Simulation summary

According to DFT-r2SCAN, tetragonal TiAu4 (110) (space group I4/m) (9.1 Å film) (remark: doubtful: it includes the strain energy of another functional's geometry) has a surface energy σ of 1.21 J/m2.
According to DFT-PBEsol, gallium substituting for silicon in B31 NiSi (under -0.5% of biaxial strain in the (001) plane, 6.25% Ga) has a lattice parameter along the a axis of 5.113 Å, a cell parameter along the b axis of 3.299 Å, a lattice parameter c of 5.603 Å, a doped-site bond distance d_avg, averaged over the 8 nearest neighbours of 2.463 Å and a per-atom volume change ΔV/V_0 of 0.494 %.
At the DFT-r2SCAN level, a neutral vacancy on the chlorine sublattice in cubic CsRbPdCl6 (space group F-43m) (36-atom cell) shows a largest local magnetic moment (spin contribution) of 0.504 μB.
According to DFT-PBE, orthorhombic Pt2InAs (100) (space group Pmn2_1) (7.4 Å film) has a DOS near E_F (about ±0.2 eV) of 0.380 states/eV per atom.
According to PET-OMat-S (machine-learned potential), the (100) surface of IrCu5 (space group C2/m) (18.8 Å film) has a surface energy σ of 1.62 J/m2.
According to DFT-PBEsol, orthorhombic TaNbAsP (space group Imm2) has a mean atomic volume of 16.3 A^3/atom.
According to WC, emplectite (CuBiS2) has a calculated max. energy gap near E_F of 0.421 eV and a calculated E_LUMO − E_HOMO of 0.421 eV. In experiments on it, the band gap is 1.65 eV (approximate value).
According to PBE+D3(BJ), Ta2SnSe6 (space group C2/m) has a formation energy per atom of -0.61 eV/atom.
According to DFT-PBE, orthorhombic TiW (100) (space group Cmmm) (4.7 Å film) has a DOS near E_F (about ±0.2 eV) of 1.027 states/eV per atom.
At the PBE+D3(BJ) level, tellurium substituting for selenium (site 1 of 3) in nevskite (BiSe) (1 in 18) shows a lattice parameter along the a axis of 4.225 Å, a lattice parameter c of 22.75 Å, a doped-site bond distance d_avg, averaged over the 3 nearest neighbours of 3.057 Å and a per-atom volume change ΔV/V_0 of 0.939 %.
According to DFT-PBE, cubic CsRbCd2F6 (space group Fm-3m) (remark: doubtful: the cell and its end members may not have kept one structure) has a ΔE_mix vs. Pm-3m CsCdF3 and Pm-3m RbCdF3 of 0.956 meV/atom.
At the SCAN level, wurtzite SiC (10-10) (13.3 Å film, hydrogen-capped) shows a calculated bandgap energy of 2.98 eV. Experimentally, bulk SiC (2H, P63mc) has a band gap of 3.2 eV.
At the DFT-PBEsol level, a neutral vacancy on the scandium sublattice in cubic LaScIr4 (space group F-43m) (24-atom cell) shows a mean radial displacement of the defect's first coordination shell (positive outward) of 0.017 Å and a largest displacement of a host atom of 0.308 Å.
At the SCAN level, orthorhombic Ga2ScInN4 (space group Pmmm) shows a DOS near E_F (about ±0.4 eV) of 0.043 states/eV per atom.
According to HSE06@PBE, orthorhombic Cd2ZnS2Se (100) (space group Imm2) (8.1 Å film) has an electron affinity χ of 3.87 eV.
At the PBE+D3(BJ) level, a neutral vacancy in fcc Cu (27-atom cell, from the pure elements) (remark: doubtful: it includes the strain energy of another functional's geometry) shows a formation enthalpy of 1.54 eV. Experiment gives Cu (fcc, Fm-3m) a vacancy formation energy of 1.29 eV.
According to r²SCAN+rVV10, a two-dimensional crystal of 3R-WS2 (3 layers) has a cleaving energy of 0.37 J/m2.
At the PW91 level, the (110) surface of Rb2ClBr (space group P4/mmm) (8.7 Å film) shows an ionization potential of 5.40 eV.
At the PET-MAD-S 1.6 (machine-learned potential) level, the (100) surface of Nb2W2Mo (space group C2/m) (13.2 Å film) shows a surface energy σ of 3.41 J/m2.
At the LAK level, cobalt substituting for iron in hexagonal BaFe2Al9 (space group P6/mmm) (1 in 4) shows a DOS near E_F (about ±0.4 eV) of 0.495 states/eV per atom.
At the AM05 level, B substituting for C in Hf2CSn MAX phase (space group P63/mmc) (1 in 8) shows a DOS near E_F (about ±0.4 eV) of 0.342 states/eV per atom.
According to DFT-PBEsol, fluorine substituting for oxygen in orthorhombic CsCuO (space group Cmcm) (8.33% F) has a calculated max. energy gap near E_F of 0.678 eV and a calculated E_LUMO − E_HOMO of 0.000 eV.
At the DFT-r2SCAN level, GeSi3 (space group P3m1) shows a lattice parameter along the a axis of 3.868 Å and a lattice parameter c of 6.394 Å.
According to DFT-PBE, orthorhombic GeHf2O6 (space group C222) (remark: doubtful) has a hole effective mass m_h* harmonically averaged over directions of 2.873 m₀.
According to DFT-PBE, tetragonal CuRu (space group P4/mmm) (remark: doubtful: it includes the strain energy of another functional's geometry) has an enthalpy of mixing ΔH_mix with respect to pure Fm-3m copper and Fm-3m ruthenium of 331.9 meV/atom.
According to PET-MAD-S 1.6 (machine-learned potential), a neutral In-on-Ag antisite in AgInSe2 (space group P4/nmm) (32-atom cell, from the pure elements) has a formation enthalpy of -0.95 eV.
At the DFT-PBEsol level, neutral germanium on the zinc site in chalcopyrite-type ZnGeP2 (32-atom cell) shows a calculated max. energy gap near E_F of 0.486 eV and a calculated E_LUMO − E_HOMO of 0.000 eV. Experimentally, undoped ZnGeP2 (chalcopyrite, I-42d) has a band gap of 2.2 eV (0 K, direct).
At the DFT-PBE level, bismuth substituting for titanium in monoclinic ordered Zr0.5Ti0.5O2 (space group P2_1) (1 in 4) shows a lattice parameter along the a axis of 5.155 Å, a cell parameter along the b axis of 5.048 Å, a lattice parameter c of 5.471 Å, a doped-site bond distance d_avg, averaged over the 7 nearest neighbours of 2.305 Å and a per-atom volume change ΔV/V_0 of 7.487 %.
At the PET-OMat-S (machine-learned potential) level, FeB-type TiSi (100) (6.5 Å film) shows a surface energy σ of 2.27 J/m2.
At the DFT-PBEsol level, orthorhombic W2MoSi6 (001) (space group C222) (6.6 Å film) shows a work function φ of 4.39 eV.
At the DFT-PBEsol level, orthorhombic ordered Hf0.5Zr0.5O2 (space group Pmmn) (remark: doubtful: it includes the strain energy of another functional's geometry) shows a formation energy per atom of -3.58 eV/atom.
At the SCAN level, rhombohedral ordered Cd0.2Zn0.8Se (11-20) (space group R3m) (8.1 Å film) shows an ionization potential of 5.98 eV.